{"formula": "MgZrIn", "sg": "P4/nmm", "xc": "GGA-PBEsol", "volume [Å³ per atom]": 22.0}
{"formula": "K2InGaSb2", "sg": "Cm", "xc": "PET-MAD-S 1.6 (machine-learned potential)", "bulk modulus [GPa]": 20}
{"formula": "intermetallic Nb3Cu5", "sg": "P4/mmm", "xc": "SevenNet-l3i5 (machine-learned potential)", "remark": "doubtful: it relaxed to a cell whose proportions differ from the given one's by over 8%; without LO-TO splitting", "highest zone-center phonon frequency [cm⁻¹]": 217}
{"formula": "strontium niobium sulfide SrNb2S6", "sg": "P-31m", "xc": "M06-SX", "calculated band gap [eV]": 2.12}
{"formula": "C10H6Te2", "sg": "P-1", "case": "-3.6% biaxial strain in the (001) plane, other dimensions held", "xc": "r2SCAN+D3(BJ)", "hole mass (harmonic mean over directions) [m_e]": 1.409, "energy relative to the unstrained cell [meV/atom]": 3.471, "mean in-plane stress, positive in tension [GPa]": -1.411}
{"formula": "Ge6Se5Te", "sg": "C2/m", "xc": "r²SCAN", "shortest distance from Ge to its first shell of neighbours [Å]": 2.557}
{"formula": "intermetallic PdNiCuSn", "sg": "Pmmm", "xc": "SevenNet-0 (machine-learned potential)", "formation energy [eV per atom]": -0.26}
{"formula": "Ti6RhPd", "sg": "Pm-3", "xc": "optB88-vdW", "volume [Å³ per atom]": 15.8}
{"formula": "cesium lithium titanium chloride Cs2LiTiCl6", "sg": "P-3m1", "xc": "r²SCAN", "volume [Å³ per atom]": 27.8}
{"formula": "hafnium zirconium iron arsenide Hf4Zr2FeAs2", "sg": "Amm2", "case": "-3% uniaxial strain along [010], other dimensions held", "xc": "HSE12", "calculated band gap [eV]": 0.00}
{"formula": "2H-niobium disulphide", "xc": "rev-vdW-DF2", "density of states within about 0.2 eV of the Fermi level [states/eV per atom]": 0.902}
{"formula": "Sr3Fe3Si2NbO14", "sg": "P321", "case": "spins 120° order", "xc": "HSE06", "calculated smallest direct gap [eV]": 4.276, "energy relative to the parallel start [meV per Fe atom]": -23.34}
{"formula": "hafnium nitride Hf4N", "sg": "Cmce", "case": "at 2.5 GPa", "xc": "r²SCAN", "lattice constant a [Å]": 6.339, "lattice constant b [Å]": 11.17, "lattice constant c [Å]": 5.111, "density [g/cm³]": 13.36, "mean distance to the nearest neighbour [Å]": 2.209, "shortest distance from N to its first shell of neighbours [Å]": 2.203}
{"formula": "MnIr2Ga", "sg": "Fm-3m", "xc": "HSE06", "calculated band gap [eV]": 0.00}
{"formula": "RbLi3Al4H4", "sg": "Pm", "xc": "GGA-PBEsol", "density [g/cm³]": 1.531, "mean distance to the nearest neighbour [Å]": 1.910, "lattice constant a [Å]": 7.080, "lattice constant b [Å]": 4.520, "lattice constant c [Å]": 7.576, "β of the conventional cell [°]": 102.4}
{"formula": "NiAgPd2In2", "sg": "P3m1", "xc": "PBEsol+SOC", "density of states within about 0.2 eV of the Fermi level [states/eV per atom]": 0.448}